Simulation summary

1. GaAlNAs in Pmc21: TPSS (remark: doubtful: it includes the strain energy of another functional's geometry) energy per atom referenced to the Pm atomic arrangement -14.86 meV per atom
2. calcium magnesium antimonide CaMg2Sb2 in P-3m1: RPBE elastic-constant Debye temperature TD 276.3 K
3. scandium selenide ScSe in P-3m1, -2% biaxial strain in the (0001) plane: PBE+D3(BJ) εzz (z normal to the (0001) plane) 1.490 %
4. LiNiGa2 intermetallic in Fm-3m: DFT (PBEsol) mean atomic volume 12.5 Å^3/atom